Calculated properties

compound & symmetry & case & method & remark & result \\
\hline
gas-phase dissociative ionization e⁻ + Y(OMe)2 → Y(OMe) + OCH3⁺ (rearranged) + 2 e⁻ & - & - & B2GP-PLYP-D3(BJ)//ωB97X-D3(BJ) & not checked against measurements & 0 K thermochemical limit for the reaction 11.61 eV \\
tetragonal Ti$_2$N & P4$_2$/mnm, no. 136 & Au dissolved, Δμ$_i$ ≤ 0 and vacancy E$_f$ ≥ 0 as the only bounds on the rich limits, no limits from other compounds & PBEsol on r2SCAN geometries & the same calculation in r2SCAN missed its lab check; this route is in doubt & equilibrium activation energy for diffusion by the Ti vacancy mechanism, relative to its most stable site (Ti-rich limit) 5.20 eV; equilibrium E$_a$ for Ti-vacancy-assisted diffusion from the ground-state site, N-rich 2.78 eV \\
Ti(NH2) adsorbed on N/Ti-terminated TiN(100) & - & - & rev-vdW-DF2 & this method missed its lab check & formation energy relative to Ti(s), NH$_3$(g) and H$_2$(g) 0.42 eV \\
the gas-phase addition MoOCl3 + H2O → Mo(OH)2Cl3 & - & - & r2SCAN-D4//ωB97X-D3(BJ) & not checked against measurements & 298 K activation enthalpy for the doublet channel measured from the separated-reactant asymptote 55.7 kJ mol⁻¹ \\
decomposition of adsorbed Ta(NH$_2$)F$_5$ to adsorbed Ta(NH$_2$)F$_4$ and adsorbed F on the nitrogen-terminated (10$\bar{1}$1) face of ε-TaN & - & - & r2SCAN+rVV10//rev-vdW-DF2 & this method puts whole depositions too far uphill; a bond is so stretched that an adsorbate may be little more than its pieces & surface reaction energy ΔE, each adsorbate in its own cell -1.45 eV \\
Zr(NMe2)4 adsorbed on bare β-Ga2O3(010) & - & adsorbed as the whole molecule, 0.73 per square nanometre & rev-vdW-DF2//r2SCAN+rVV10 & not checked against measurements; partly dissociated, with a bond stretched by over 18%; the surface is metastable, as it has a lower form; a bond of the surface opens & adsorption energy, negative when adsorption is favourable -4.88 eV \\
a-SiO$_2$ with an OH site density of 4.1 sites/nm² & - & reaction O-[C4H12NSi]* + Ru(dmpd)2 → O-Ru(dmpd)* + [C4H12NSi]dmpd (Ru(dmpd)2 = bis(2,4-dimethylpentadienyl)ruthenium) at a full inhibitor layer of bis(dimethylamino)dimethylsilane (bound by SiMe2(NMe2)2 + H* → SiC4H12N* + C2H7N; 2.1 per nm²), less one molecule per cell,, cell footprint 1.45 nm², gas pressure set to 10 Pa & transition-state theory on optB88-vdW//r2SCAN+rVV10 & not checked against measurements; from a constrained structure, not a true saddle; one patch of a glass that a learned potential made; the reference layer relaxed to a lower form; the slab has a lower form; with estimated vibrations & log10(k/s⁻¹) from the adsorbed state at 250 °C -30.1 \\
gas-phase ion-pair formation e⁻ + SiH3(NEtMe) → SiH3⁻ + NEtMe⁺ (rearranged) + e⁻ & - & - & ωB97M-V//ωB97X-D3(BJ) & not checked against measurements & 0 K thermochemical limit for the reaction 7.55 eV \\
monoclinic ZrO$_2$ & - & interstitial C atom & DFT-r2SCAN & - & shortest C–O separation, defect charge +1 1.40 angstrom \\
amorphous indium gallium zinc oxide with an atomic ratio of In:Ga:Zn = 3:1:2 & - & O atom (neighbours Ga at 1.85 Å (which has 4 O), In at 2.03 Å (5 O), In at 2.08 Å (5 O); 3.81 Å from the defect) at interstitial H (charge -1; as H on metal; nearest metals Zn at 1.7 Å, In at 1.9 Å, Ga at 2.4 Å, Zn at 3.2 Å and In at 3.3 Å) & HSE06 on r2SCAN geometries & such values missed their lab check; a learned potential made the glass; usually not the lowest form at this charge & ¹⁷O QCC (C_Q) 4.38 MHz; asymmetry parameter η of the electric field gradient tensor 0.42 \\
the gas-phase abstraction SiHCl3 + NH2 → SiCl3 + NH3 & - & - & ωB97X-D3(BJ) & - & ΔS$_{rxn}$ at 298 K and 1 bar 3.4 J/(mol K); ΔZPVE from reactants to products 15.7 kJ mol⁻¹ \\
gas-phase reaction SbH2(NHtBu) → SbH2 + NHtBu & - & - & ωB97M(2)//PBE0-D3(BJ) & not checked against measurements & bond-breaking enthalpy at 298 K 238.8 kJ mol⁻¹ \\
OH-terminated m-HfO$_2$($\bar{1}$11) (terminal OH: 2.3 nm⁻², bridging OH: 2.3 nm⁻²) & - & surface Hf atom (bonded to 6 O, and to O of the adsorbate; 1.8 Å below the adsorbate-free surface's top heavy atom; one of 2 alike) beside reacted hexafluoroacetylacetone (enol) (split into C5HF6O2 (on Hf) and H (on O)), adsorbed at a surface density of 0.76 × 10¹⁴ per cm² & r2SCAN ΔSCF on r2SCAN+rVV10 geometries & its lab check passed, but had no case like this; its calibration, in a metal, may not carry over; other products may be lower; less sure for a transition metal in a compound & hafnium 4f7/2 ionisation energy referred to the adsorbate-free surface's vacuum level after calibration against a single measured line 21.48 eV \\
gas-phase dissociative ionization e⁻ + WOF4(OMe2) → WOF4⁺ + Me2O + 2 e⁻ & - & - & B2GP-PLYP-D3(BJ)//ωB97X-D3(BJ) & not checked against measurements & 0 K thermochemical limit for the reaction 14.07 eV \\
O⁺ loss from the rearranged gas-phase MnO$_2$F⁺ ion to give MnOF & - & - & ωB97M-V//ωB97X-D3(BJ) & not checked against measurements; unsure, as CCSD(T) disagrees; spin-contaminated & dissociation energy at 0 K 7.67 eV \\
180° DW on (100) in o-Zr$_{0.75}$Hf$_{0.25}$O$_2$ (Pca21) & - & with the tetragonal pattern reversed and the polar layers in register, cations ordered with one Hf in each 12-atom cell & HSE06 on r2SCAN+rVV10 geometries & not checked against measurements & theoretical electronic band gap (of a single domain, on the supercell's k-mesh) 5.60 eV; theoretical electronic band gap (with the walls, on the supercell's k-mesh) 5.39 eV; VBM shift relative to a single domain 0.14 eV; conduction band offset relative to a single domain -0.08 eV \\
Ru(chd)(CO) adsorbed on Al-terminated RuAl(100) & - & chd: 1,3-cyclohexadiene & optB88-vdW//rev-vdW-DF2 & the same calculation in rev-vdW-DF2 missed its lab check & ΔE$_{form}$ (ref. Ru(s), CH$_4$(g), H$_2$O(g), H$_2$(g)) 6.00 eV \\
reaction 1/3 Ru3(CO)12(g) + 4 N2O(g) → Ru(s) + 4 CO2(g) + 4 N2(g) & - & - & optB88-vdW//rev-vdW-DF2 & this method missed its lab check, putting depositions too far uphill & ZPE-uncorrected reaction energy (electronic energies only) -10.85 eV; Gibbs free energy of reaction at 200 °C and 1 bar partial pressure of each gas -13.31 eV; Gibbs free energy of reaction at 300 °C and 1 bar partial pressure of each gas -13.79 eV; Gibbs free energy of reaction at 400 °C and 1 bar partial pressure of each gas -14.27 eV \\
bare Cu(111) versus amorphous SiO2 with 4.1 OH per nm² & - & initial uptake of (cyclopentadienyl)tris(dimethylamido)hafnium after the inhibitor 1-octanethiol (100 Pa; a layer with a one-molecule gap in each cell wherever it stays), precursor at 10 Pa & transition-state theory on rev-vdW-DF2//r2SCAN+rVV10 (no better than guessing on published processes) & this method missed its lab check on sticking probabilities; first steps on ideal surfaces, not a film's selectivity; one patch of a glass that a learned potential made; the slab has a lower form; this approach missed its lab check on selectivity; uptake on Cu(111) is rough & log10[uptake rate on Cu(111) / uptake rate on SiO$_2$] at 150 °C -70.4; log10[uptake rate on Cu(111) / uptake rate on SiO$_2$] at 250 °C -58.2 \\
amorphous InGaZnO$_4$ (a-InGaZnO$_4$) & - & Ga atom (bonded to 4 O at 1.79 to 1.88 Å), defect-free, melt-quenched sample 5 & HSE06 on r2SCAN geometries & such values missed their lab check; a learned potential made the glass & C_Q(⁷¹Ga) 19.8 MHz \\
Σ13 (320)[001] symmetric tilt grain boundary in rock-salt TaC & - & - & DFT-r2SCAN & not checked against measurements & grain boundary energy per unit area 2.138 J/m2; excess volume per unit area 0.53 angstrom \\
aqueous cleavage of the B-O bond of B(OH)2-OSi(OH)3 (a cluster model of borosilicate glass) by F⁻ with NH4⁺ & - & with 3 extra water molecules treated explicitly, 1 mol L⁻¹ preassembled etchant, via an associative pathway & r2SCAN-D4/SMD//B3LYP-D4 & this method missed its lab check; the change with temperature is unreliable & log10 of the per-bond transition state theory rate in s⁻¹ at 80 °C with 1 M preformed etchant complex 4.0 \\
the gas-phase reaction [GeF2]2 → 2 GeF2 & - & - & PBE0-D3(BJ) & not checked against measurements & enthalpy change of dissociation at 298 K 89.0 kJ mol⁻¹; entropy of reaction at 298 K and 1 bar 167 J/(mol K) \\
unsupported monoclinic θ-Al$_2$O$_3$(100) film (C2/m, 6 cation layers) & - & Miller indices referred to a 11.8 × 2.9 × 5.6 Å cell, 2×1 surface cell, 2 HF adsorbed per 33 Å² cell on each surface & r2SCAN+rVV10 & not checked against measurements; sensitive to the arrangement of H & absolute difference in E$_{vac}$ between the top and bottom surfaces 0.00 eV; ionisation potential shift relative to the clean slab (measured from the bulk valence band maximum, averaged over the two faces) 0.07 eV \\